Simulation summary

| formula | space group | functional | energy of mixing from Mo4S5Se3 and Mo4S5Te3 in the Pm structure [meV/atom] |
|---|---|---|---|
| Mo4S5Te2Se | Pm | DFT-LDA | -10.56 |